Simulation summary

We ran r²SCAN on HfO<sub>4</sub>W (space group Cmmm) (remark: doubtful: it includes the strain energy of another functional's geometry) and found that its formation energy from the elements is -2.75 eV per atom. When LiO<sub>3</sub>Ti (space group P4mm) is calculated with MACE-MPA-0 (machine-learned potential), the bulk elastic modulus is 113 GPa. When ordered Ga<sub>0.5</sub>Al<sub>0.5</sub>Sb (space group P-4m2) (+1% [110] uniaxial strain) is calculated with PBE, the avg. transverse strain ε<sub>T</sub> is -0.302 %. When a two-dimensional crystal of bismuth chloride (BiCl<sub>3</sub>) is calculated with PBE, the lowest optical-branch frequency at the BZ center (negative for an imaginary mode) is 40.24 cm-1. We ran PET-OMat-S (machine-learned potential) on Ta2As3P (space group Cm) (-1% uniaxial strain along [001]) and found that its lowest optical-branch frequency at the BZ center (negative for an imaginary mode) is 108.9 cm-1. We ran r²SCAN on TaAsCl (space group P-6m2) and found that its density of electronic states g(E) within roughly 0.2 eV on either side of the Fermi level is 0.428 states/eV per atom. When GaIn<sub>3</sub>N<sub>6</sub>Sc<sub>2</sub> (space group Cm) (+1.2% (001) biaxial strain) is calculated with PBEsol, the strain energy E<sub>s</sub> is 3.317 meV per atom and the avg. in-plane stress (+ = tension) is 3.866 GPa. When Co<sub>6</sub>Ge<sub>6</sub>Zr (space group P6/mmm) (+1.5% (0001) biaxial strain) is calculated with PBE, the density of electronic states g(E) within roughly 0.4 eV on either side of the Fermi level is 0.778 states/eV per atom, the strain energy E<sub>s</sub> is 5.286 meV per atom and the avg. in-plane stress (+ = tension) is 4.363 GPa. When AuMgPt<sub>4</sub> (space group P-6) is calculated with SevenNet-0 (machine-learned potential), the modulus of rigidity (Hill average) is 34.17 GPa, the Hill Young's modulus E<sub>H</sub> is 96.47 GPa, the C11 is 230.9 GPa, the C12 is 158.1 GPa, the C13 is 153.9 GPa and the C33 is 243.5 GPa. When ordered Cd<sub>0.5</sub>Hg<sub>0.5</sub>Se<sub>0.5</sub>Te<sub>0.5</sub> (space group P3m1) is calculated with Stillinger-Weber (force field) (remark: without LO-TO splitting), the highest phonon wavenumber at q = 0 (without LO–TO splitting) is 240 cm-1. We ran PBE on ordered K<sub>0.5</sub>Li<sub>0.5</sub>NbO<sub>3</sub> (space group R32) and found that its mean atomic volume is 12.4 Å3/atom. We ran TPSS on simple cubic germanium and found that its D(E<sub>F</sub>) is 0.459 states/eV per atom, its modulus of rigidity (Hill average) is 19.64 GPa, its Hill Young's modulus E<sub>H</sub> is 54.80 GPa, its C11 is 202.2 GPa, its C12 is 29.87 GPa and its C44 is 2.15 GPa. As measured, Ge (Fd-3m) has a shear modulus of 55 GPa (polycrystal, 298 K). As measured, Ge (diamond, Fd-3m) has a Young's modulus of 137.1 GPa (single crystal, in the (111) plane).